[r2SCAN] Ti3Ni4 (space group R-3), Na substituting for Ni (14-fold site), 1 in 16: unit-cell edge length a = 11.21 angstrom, c-axis length = 5.099 angstrom, mean dopant–neighbour distance over the 14 closest atoms = 2.831 angstrom, relative change in volume per atom = 2.823 %
[rVV10] AgNCO (space group #11), 2D sheet, 2-layer: mh* (harmonic average over directions) = 1.286 m_e
[r2SCAN] SrGa2S4 (space group #66): unit-cell edge length a = 6.023 angstrom, b lattice parameter = 10.51 angstrom, c-axis length = 10.56 angstrom
[PBEsol] Tl3In3Ga2C6 (space group #6): formation energy = 1.2 eV per atom